Relaxed structures from a DFT study of Si at the Σ7 (321)[-111] symmetric tilt grain boundary in fcc Cu

They can include metastable forms and reference structures, such as a clean host or a free molecule. Learned potentials proposed many of the starting structures, and made any amorphous part.

A bicrystal and its third vector (Cu199Si), relaxed in r2SCAN:
200
Lattice="8.2576 -3.8621 0.0035 8.2576 7.7243 0.0041 0.011 0.0012 24.4482" pbc="T T T"
Cu 5.23 -0.895 0.66
Cu 11.422 -0.895 0.668
Cu 9.357 2.967 0.665
Cu 15.549 2.967 0.668
Cu 3.297 0.563 1.048
Cu 9.489 0.562 1.056
Cu 7.425 4.425 1.051
Cu 13.617 4.425 1.054
Cu 9.489 -2.152 1.675
Cu 7.424 1.712 1.672
Cu 13.617 1.711 1.676
Cu 11.553 5.574 1.672
Cu 7.428 -0.766 1.847
Cu 5.363 3.096 1.844
Cu 9.49 6.958 1.844
Cu 11.555 3.098 1.851
Cu 7.427 -3.175 2.509
Cu 5.364 0.687 2.504
Cu 11.556 0.688 2.513
Cu 9.491 4.548 2.511
Cu 5.383 -1.777 3.016
Cu 3.319 2.086 3.013
Cu 9.511 2.084 3.02
Cu 7.447 5.947 3.017
Cu 3.283 -0.41 3.422
Cu 9.476 -0.41 3.43
Cu 7.412 3.452 3.427
Cu 13.605 3.453 3.43
Cu 1.232 0.923 3.956
Cu 7.425 0.922 3.961
Cu 5.36 4.784 3.959
Cu 11.554 4.784 3.961
Cu 7.435 -1.53 4.395
Cu 5.37 2.332 4.393
Cu 11.562 2.331 4.398
Cu 9.499 6.194 4.394
Cu 5.354 -0.141 4.899
Cu 11.546 -0.142 4.907
Cu 9.483 3.718 4.906
Cu 15.676 3.721 4.908
Cu 3.297 1.229 5.38
Cu 9.488 1.228 5.389
Cu 7.425 5.093 5.384
Cu 13.62 5.093 5.387
Cu 3.294 -1.255 5.825
Cu 9.485 -1.255 5.835
Cu 7.421 2.606 5.829
Cu 13.614 2.608 5.835
Cu 1.234 0.113 6.33
Cu 7.425 0.109 6.331
Cu 5.36 3.972 6.33
Cu 11.556 3.975 6.331
Cu 7.42 -2.358 6.818
Cu 5.354 1.502 6.815
Cu 11.545 1.503 6.822
Cu 9.485 5.365 6.819
Cu 5.361 -0.962 7.282
Cu 3.291 2.894 7.274
Cu 9.489 2.896 7.294
Cu 7.425 6.762 7.285
Cu 3.299 0.39 7.771
Cu 9.488 0.388 7.782
Cu 7.426 4.254 7.768
Cu 13.621 4.258 7.777
Cu 9.478 -2.092 8.218
Cu 7.416 1.762 8.203
Cu 13.613 1.767 8.209
Cu 11.548 5.63 8.205
Cu 7.427 -0.726 8.736
Cu 5.358 3.134 8.729
Cu 11.559 3.138 8.727
Cu 9.493 6.996 8.731
Cu 7.397 -3.161 9.276
Cu 5.337 0.703 9.276
Cu 11.542 0.69 9.254
Cu 9.464 4.563 9.274
Cu 5.371 -1.763 9.623
Cu 3.301 2.091 9.612
Cu 9.506 2.087 9.639
Cu 7.439 5.958 9.624
Cu 7.403 3.374 10.133
Cu 3.285 -0.503 10.156
Cu 9.472 -0.501 10.196
Cu 13.604 3.36 10.157
Cu 1.215 0.906 10.538
Cu 7.419 0.925 10.55
Cu 5.348 4.783 10.541
Cu 11.538 4.777 10.541
Cu 7.502 -1.499 11.418
Cu 5.457 2.399 11.429
Cu 11.652 2.382 11.428
Cu 9.595 6.233 11.43
Cu 5.303 -0.184 11.703
Cu 11.482 -0.171 11.715
Cu 9.437 3.635 11.713
Cu 15.627 3.668 11.707
Cu 3.313 1.244 11.805
Si 9.524 1.247 11.798
Cu 7.457 5.086 11.813
Cu 13.625 5.09 11.817
Cu 0.972 0.899 12.884
Cu 7.165 0.905 12.893
Cu 5.109 4.756 12.89
Cu 11.295 4.767 12.894
Cu 9.134 -0.539 13.222
Cu 2.918 -0.553 13.268
Cu 7.036 3.315 13.302
Cu 13.235 3.298 13.279
Cu 4.983 -1.707 13.896
Cu 2.921 2.14 13.9
Cu 9.123 2.137 13.864
Cu 7.049 6.014 13.895
Cu 7.04 -3.095 14.066
Cu 4.982 0.765 14.074
Cu 11.19 0.756 14.111
Cu 9.106 4.628 14.079
Cu 7.052 -0.687 14.729
Cu 4.979 3.173 14.74
Cu 11.177 3.183 14.745
Cu 9.11 7.04 14.733
Cu 9.087 -2.073 15.229
Cu 7.026 1.776 15.245
Cu 13.222 1.78 15.246
Cu 11.154 5.645 15.241
Cu 9.123 0.411 15.648
Cu 2.931 0.408 15.652
Cu 7.059 4.275 15.659
Cu 13.255 4.276 15.654
Cu 4.986 -0.921 16.179
Cu 11.173 -0.923 16.19
Cu 9.112 2.937 16.165
Cu 15.305 2.942 16.184
Cu 7.04 -2.331 16.613
Cu 4.972 1.53 16.617
Cu 11.165 1.532 16.619
Cu 9.102 5.394 16.617
Cu 0.86 0.147 17.119
Cu 7.054 0.141 17.131
Cu 4.987 4.005 17.131
Cu 11.182 4.008 17.133
Cu 2.918 -1.228 17.606
Cu 9.109 -1.228 17.608
Cu 7.047 2.632 17.608
Cu 13.239 2.635 17.612
Cu 2.919 1.257 18.052
Cu 9.112 1.256 18.054
Cu 7.049 5.12 18.055
Cu 13.244 5.12 18.057
Cu 9.11 3.751 18.548
Cu 4.982 -0.109 18.551
Cu 11.172 -0.109 18.558
Cu 15.304 3.754 18.557
Cu 7.053 -1.503 19.046
Cu 4.988 2.359 19.044
Cu 11.18 2.359 19.043
Cu 9.117 6.222 19.041
Cu 9.112 -2.896 19.509
Cu 7.047 0.965 19.507
Cu 13.239 0.965 19.511
Cu 11.176 4.826 19.508
Cu 2.916 -0.39 19.994
Cu 9.11 -0.39 19.999
Cu 7.047 3.473 19.995
Cu 13.239 3.473 20.001
Cu 4.99 -1.764 20.429
Cu 2.925 2.099 20.425
Cu 9.118 2.097 20.431
Cu 7.053 5.96 20.429
Cu 7.045 -3.134 20.956
Cu 4.98 0.727 20.954
Cu 11.173 0.728 20.96
Cu 9.109 4.589 20.953
Cu 7.071 -0.698 21.499
Cu 5.007 3.163 21.495
Cu 11.199 3.164 21.497
Cu 9.134 7.026 21.495
Cu 9.1 -2.091 21.85
Cu 7.035 1.772 21.846
Cu 11.164 5.633 21.847
Cu 13.228 1.77 21.85
Cu 2.926 0.502 22.373
Cu 9.118 0.501 22.377
Cu 7.055 4.364 22.375
Cu 13.247 4.364 22.381
Cu 4.995 -0.917 22.762
Cu 11.188 -0.916 22.769
Cu 9.122 2.946 22.764
Cu 15.314 2.946 22.769
Cu 6.945 -2.382 23.64
Cu 4.88 1.478 23.638
Cu 11.07 1.479 23.642
Cu 9.008 5.341 23.637
Cu 0.905 0.195 23.919
Cu 7.1 0.195 23.926
Cu 5.035 4.056 23.923
Cu 11.226 4.056 23.926
Cu 2.893 -1.227 24.037
Cu 9.087 -1.227 24.044
Cu 7.021 2.635 24.041
Cu 13.211 2.633 24.045
